Computed values

With DFT (PBEsol), we obtain for GaSb in R-3m, rhombohedral (uniaxial strain ∥ [0001]: +2%) a mean density of states in a window of roughly ±0.2 eV centred on EF of 0.062 states/eV per atom, a ΔE vs. the undeformed cell of 3.154 meV atom⁻¹ and a uniaxial stress σ (positive in tension) of 1.743 GPa. With DFT (PBEsol), we obtain for Zn4SeTe3 in R-3m (on the lattice of Sn4SeTe3) a mean density of states in a window of roughly ±0.2 eV centred on EF of 0.582 states/eV per atom. Calculations on C₃Hf₂NV₂ in Pmmm, orthorhombic (using the Hf₂Ta₂C₃N cell parameters) with DFT (PBEsol) yield a mean density of states in a window of roughly ±0.2 eV centred on EF of 0.423 states/eV per atom. Calculations on Cu₂Hf₃ in I4/mmm, tetragonal (P = 4 GPa) with AM05 yield a mean density of states in a window of roughly ±0.2 eV centred on EF of 0.741 states/eV per atom. Calculations on Cr3MnAl2 in P4mm with DFT (r2SCAN) yield a mean density of states in a window of roughly ±0.2 eV centred on EF of 0.622 states/eV per atom. With r2SCAN+D3(BJ)-ATM+SOC, we obtain for MoTa₄Ti in C2/m, monoclinic a mean density of states in a window of roughly ±0.2 eV centred on EF of 1.213 states/eV per atom. Calculations on Nb₃Pd in Pm-3n, cubic with DFT (r2SCAN) yield a mean density of states in a window of roughly ±0.2 eV centred on EF of 1.117 states/eV per atom, a Voigt–Reuss–Hill shear modulus of 76.86 GPa, a polycrystalline Young's modulus (Hill) of 204.0 GPa, an elastic stiffness constant C11 of 359.6 GPa, an elastic stiffness constant C12 of 115.8 GPa and an elastic stiffness constant C44 of 55.94 GPa. With DFT (PBEsol), we obtain for Co₄Cs₂SSe₃ in Amm2, orthorhombic a mean density of states in a window of roughly ±0.2 eV centred on EF of 0.798 states/eV per atom, a spin polarization P close to the Fermi level of 38.26 % and a maximum atom-resolved spin moment of 0.755 μB.